Simulation summary

| crystal | symmetry | case | functional | remark | result |
|---|---|---|---|---|---|
| SnSi5N8 | Pm | +4.5% shear strain between [010] and [001] | r²SCAN | - | m$_{h}$* (harmonic average over directions) 1.216 m_e; median energy of optical transitions 9.890 eV; strain energy per atom 6.530 meV per atom; shearing stress 4.097 GPa |
| Br$_{6}$K$_{2}$Ta | No. 225 | using the K$_{2}$TaCl$_{6}$ cell parameters | r²SCAN | - | D(E) averaged from about 0.2 eV below to about 0.2 eV above E$_{F}$ 0.686 states/eV per atom |
| O$_{6}$PPdSr | No. 149 | - | r²SCAN | doubtful: the average over energy may be far from the value at the Fermi level itself, and can even change the other way | D(E) averaged from about 0.2 eV below to about 0.2 eV above E$_{F}$ 0.578 states/eV per atom |
| Hf$_{2}$KLaO$_{6}$ | No. 38 | - | GGA-PBEsol | - | volume 13.6 A^3/atom |